formula	symmetry	method	bulk modulus B0 [GPa]
Ni25 Y3	P3̄m1	DFT (r2SCAN)	169
Co1 Ge2 La1	Cmcm	DFT (r2SCAN)	94
Pt1 S1 Se1	P3m1	r²SCAN+rVV10	49
half-Heusler NbCoSb	F4̄3m	DFT (r2SCAN)	168
K1 N3 O1 Ti3	P4/nmm	DFT (r2SCAN)	125
Ti4V2Ga2Ge4C3	C2/c	DFT (r2SCAN)	149
O25 Re2 Si4 V4	P1̄	r²SCAN+rVV10	25
O5 Si2 Sn1	P2₁/c	DFT (r2SCAN)	41
Mg2 Se8 Sn2 Ti1	P2₁2₁2₁	DFT (r2SCAN)	44
As2 Zn1 Zr1	Pmmn	DFT (r2SCAN)	106
O12 Pb3 Ti1 Zr2	P2/c	r²SCAN+rVV10	138
In2 Rb1 Te4	C2/m	r²SCAN+rVV10	18